Calculated properties

At the GGA-PBEsol level, a cobalt-for-silicon substitution (next to 3 Si and 1 Sn) in ordered Sn₀.₂₅Si₀.₇₅ (#160) (1 out of 21) shows a substitution energy E_sub of 1.40 eV. According to GGA-PBEsol, the (111) surface of Mo-Ni compound Mo₃Ni (#221) (film thickness 6.6 Å) has a calculated band gap of 0.00 eV. According to GGA-PBE, the (100) surface of Sr4PdPb (Pmn21) (10.7 Å film) has a surface energy per unit area of 0.42 J m-2. At the r²SCAN level, a 2D form of TiSSe (#186) (2L) (remark: doubtful) shows an E_vac − E_VBM of 6.49 eV.